Computed values

formula	space group	case	theory	remark	result
Ta2C (tantalum carbide)	No. 164	vacancy-mediated migration of Ir, at a Ta lattice site with a paired Ta vacancy, rich limits bounded by the pure elements or by spontaneously forming vacancies, no competing compounds included	r2SCAN	this method missed its lab check; diffusion in real samples may be far faster	activation energy of diffusion with equilibrium vacancies (Ta-rich) 7.65 eV; activation energy of diffusion with equilibrium vacancies (C-rich) 6.56 eV
Ru-Al compound Ru2Al3	No. 139	vacancy-mediated migration of Ta, at an Al lattice site with a paired Al vacancy, rich limits bounded by the pure elements or by spontaneously forming vacancies, no competing compounds included	PBEsol on r2SCAN geometries	the same calculation in r2SCAN missed its lab check; a lower, disordered structure isn't counted; diffusion in real samples may be far faster	activation energy of diffusion with equilibrium vacancies (Ru-rich) 3.37 eV; activation energy of diffusion with equilibrium vacancies (Al-rich) 4.49 eV
IrSi (iridium silicide)	No. 62	vacancy-mediated migration of Cu, Ir-site species + V_Ir pair, cell setting b < a < c, chemical-potential range cut off by elemental precipitation or spontaneous vacancies, stability against other compounds not imposed	RPBE on r2SCAN geometries	the same calculation in r2SCAN missed its lab check; an upper bound; diffusion in real samples may be far faster	activation energy of diffusion with equilibrium vacancies (Ir-rich) 4.42 eV; activation energy of diffusion with equilibrium vacancies (Si-rich) 3.10 eV
HfC (hafnium carbide)	No. 225	vacancy-mediated migration of Ag, at a C lattice site with a paired C vacancy, rich limits bounded by the pure elements or by spontaneously forming vacancies, no competing compounds included	PBEsol on r2SCAN geometries	the same calculation in r2SCAN missed its lab check; diffusion in real samples may be far faster	activation energy of diffusion with equilibrium vacancies (Hf-rich) 3.52 eV; activation energy of diffusion with equilibrium vacancies (C-rich) 4.73 eV